formula, space group, system, method, remark, result
Mg2PtAg, P4/mmm, +1.8% shear strain between [100] and [001], DFT-PBEsol, -, electronic DOS in a window of about ±0.2 eV centered on the Fermi energy 0.331 states/eV per atom; Fermi-surface average of vF 7.943 10⁵ m/s; shear stress σs 1.295 GPa
Zr2SnGeO8, "I-42m, no. 121", -, DFT-r2SCAN, -, bulk elastic modulus 217 GPa
L12 Cu3Au, "Pm-3m, no. 221", -, DFT-PBEsol, doubtful, Poisson's ratio νH in the Hill approximation 0.352; polycrystalline longitudinal elastic wave velocity vl 4.425 km s⁻¹
stannite-type Cu2ZnSnS4, -, +2.25% biaxial strain in the (110) plane, DFT-PBEsol, -, strain along the (110) plane normal -1.737 %